Simulation summary

NaCdSbS3 (C2/c), neutral S vacancy (6-fold site), 24-atom cell, from the pure elements by optB88-vdW (remark: doubtful: it includes the strain energy of another functional's geometry) -> E_f 2.25 eV
Ta4W3Ir (Pmmm, no. 47), titanium dopant on a tantalum site (next to 2 Ir and 6 W), 1/16 substitution by r2SCAN -> energy of substitution -0.08 eV
Zr2Ti2GeSi (P4mm), neutral Si-on-Ge antisite, 24-atom cell, from the pure elements by HSE06 (remark: doubtful: it includes the strain energy of another functional's geometry) -> E_f -0.04 eV
Ge3Si3N8 (P3) by r2SCAN -> a-axis lattice constant 7.974 angstrom, c 5.791 angstrom
Mo2SSe2Te (Cm, no. 8) by LDA -> computed maximum gap around the Fermi energy 0.617 eV, computed HOMO-LUMO gap 0.617 eV
GdCu2In, thin film exposing the (110) face, approximately 9 Å thick, with Ti on the outermost Gd sites by HSE06 -> net magnetization 1.05 μB/atom
Ir4Sb4TeS3 (R3, no. 146) by HSE06 -> computed bandgap energy 1.80 eV
MgCdHgS3(0 1 0) surface (Imm2, no. 44), thickness t = 10.3 Å by LDA -> computed direct gap Eg,dir 1.279 eV
Mg8AuAl2 (Immm), neutral H interstitial, 44-atom cell, from the pure elements by HSE06 (remark: doubtful: it includes the strain energy of another functional's geometry) -> E_f 0.03 eV
Ca3LaRh4Sn8 (Cm, no. 8) by PET-OMat-S (machine-learned potential) -> B0 65 GPa
BaCa (P4/nmm), (101) surface, 8.3 Å film by r2SCAN+SOC -> computed bandgap energy 0.00 eV
Be3Se2S (C2/m, no. 12) by LDA -> E_f -0.83 eV atom⁻¹
Sn2Te2Se (R-3m) by r2SCAN+rVV10 -> E_f -0.30 eV atom⁻¹
NbRu3Ge2 (P4/mmm, no. 123) by HSE06 -> computed bandgap energy 0.00 eV
InAlTe2S (Cm) by HSE06+D3(BJ) -> computed bandgap energy 1.06 eV
Mn5PtNi6 (Pmmm, no. 47), neutral nickel vacancy defect (next to 6 Mn, 4 Ni and 2 Pt), supercell of 24 atoms by PBEsol -> DOS within ~0.4 eV of EF 1.010 states/eV per atom, spin polarisation in the vicinity of the Fermi level 19.25 %, total magnetization of the cell 41.96 μ_B, max. atomic spin moment ms 3.491 μ_B